First-principles data

Formula & Functional & Energy difference ΔE with respect to the starting configuration [eV] \\
\hline
Si: the Si(001) surface with 1 Ga and 3 H added, structure e6d8ba & DFT-r2SCAN & -1.06 \\